When InGa3AlAs2Sb3 (space group #8) is calculated with r2SCAN, the ΔEf is -0.30 eV atom⁻¹.

When Na2CaPbBr6 (space group #146) is calculated with TASK (remark: doubtful), the average electron effective mass is 2.17 m_e.

We ran HSE06 on Cd2HgZn3S6 (space group #156) (biaxially strained by -2% in the (10-10) plane) and found that its computed Eg^dir is 1.905 eV.

We ran PBEsol on Cd3Hg3S2Se4 (space group #156) and found that its min. optical phonon freq. at Γ (imag. as negative) is 17.18 cm⁻¹.

When Zr2MoAg (space group P4/mmm) is calculated with HISS, the mean density of states in a window of roughly ±0.2 eV centred on EF is 0.645 states/eV per atom and the avg. Fermi velocity vF is 4.661 10⁵ m/s.

We ran r2SCAN on L21 Co2FeAl (uniaxial strain ∥ [001]: -2.4%) and found that its mass density is 7.415 g/cm^3, its mean nearest-neighbour distance is 2.444 Å, its distance from aluminum to the closest atom in its first coordination shell is 2.444 Å, its first-shell Al bond distance (max.) is 2.444 Å and its mean ε_trans is 0.821 %.

We ran rev-vdW-DF2 on SrH2CdO2Cl2 (space group #156) and found that its ΔEf is -1.71 eV atom⁻¹.

We ran HSE06 on MoPAs (space group #36) and found that its ΔEf is -0.49 eV atom⁻¹.

When Ca2Pb3Bi2O2 (space group #115) is calculated with vdW-DF3-opt2, the mean density of states in a window of roughly ±0.2 eV centred on EF is 0.062 states/eV per atom.

We ran PBEsol on AlGeS2 (space group R-3m) and found that its min. optical phonon freq. at Γ (imag. as negative) is -28.55 cm⁻¹.

When Mg2SnPbS2Se2 (space group #8) (uniaxial strain ∥ [001]: -1%) is calculated with PBEsol (remark: doubtful), the static relative permittivity is 50.3.

When Ge3Ga3Sb3SeS2 (space group P31m) (-1% uniaxial strain along [11-20]) is calculated with rVV10, the min. optical phonon freq. at Γ (imag. as negative) is 50.88 cm⁻¹.

When KBrF (space group I4/mmm) is calculated with r2SCAN+D3(BJ)-ATM, the static relative permittivity is 7.4.

We ran r2SCAN on Hg3ZnSTe3 (space group Amm2) and found that its atomic volume is 31.2 Å3/atom.

When Si3Ge7 (space group R3m) (-1% biaxial strain in the (0001) plane) is calculated with r2SCAN, the atomic volume is 21.6 Å3/atom.

When In4GaAlP2As4 (space group #1) is calculated with PBEsol, the hole effective mass mh* harmonically averaged over directions is 0.111 m_e, the Hill shear modulus is 31.96 GPa, the isotropic Young's modulus in the Voigt–Reuss–Hill (VRH) scheme is 82.09 GPa, the maximum zone-centre vibrational frequency of the computational cell is 375.4 cm⁻¹, the ΔE_mix vs. R3 Ga5AlP2As4 and R3 In5AlP2As4 is 6.829 meV/atom and the Poisson's ratio (Voigt–Reuss–Hill average) is 0.284.

We ran BEEF-vdW on AgGaSeTe (space group #24) (in the AgInSeTe lattice) (remark: doubtful: the gap is so narrow that the bands may be crossed or inverted) and found that its computed band gap is 0.04 eV.

When SrAu4P2 (space group R-3m) is calculated with PBEsol, the K0 is 89 GPa.

We ran TM on Ag2CuAl (space group #99) and found that its computed band gap is 0.00 eV.

When V4Nb3 (space group #139) is calculated with HSE06, the atomic volume is 15.2 Å3/atom.

We ran LDA on 2H-VTe2 and found that its magnetization M is 0.25 Bohr magnetons per atom.

When TlSiS3 (space group #162) is calculated with LDA, the min. optical phonon freq. at Γ (imag. as negative) is 24.01 cm⁻¹.

We ran r2SCAN on Sc2SiGeO7 (space group Cm) (-0.75% biaxial strain in the (001) plane) and found that its total energy per atom referenced to zero strain is 0.861 meV/atom and its average in-plane stress (σxx + σyy)/2 (tensile > 0) is -1.528 GPa.

When RaCaSe2 (space group #166) (in the RaPbSe2 lattice) is calculated with PBEsol, the static relative permittivity is 15.1.

When TiMo2TaSi4 (space group Pmm2) (+1.5% uniaxial strain along [010]) is calculated with r2SCAN, the first-shell Si bond distance (max.) is 3.091 Å and the mean ε_trans is -0.549 %.

When TlCu3S2 (space group #12) is calculated with PBEsol, the atomic volume is 17.2 Å3/atom.

We ran PBEsol on ScAlO3 (space group #148) and found that its n∞ (orientational average) is 2.043 and its optical birefringence (extraordinary minus ordinary) is -0.058.

We ran r2SCAN on Cs4Au2SbP (space group #38) and found that its ΔEf is -0.61 eV atom⁻¹.

We ran r2SCAN on Ba2MgS3 (space group #164) and found that its ΔEf is -2.05 eV atom⁻¹.

We ran PET-OMat-S (machine-learned potential) on Hg3HfTi2N6 (space group C2/m) and found that its atomic volume is 14.0 Å3/atom.

We ran PBEsol on Ni2AuIn (space group #123) (remark: doubtful) and found that its avg. Fermi velocity vF is 3.905 10⁵ m/s.

We ran HSE06 on Pd5Al7 (space group #107) and found that its ΔEf is -0.79 eV atom⁻¹.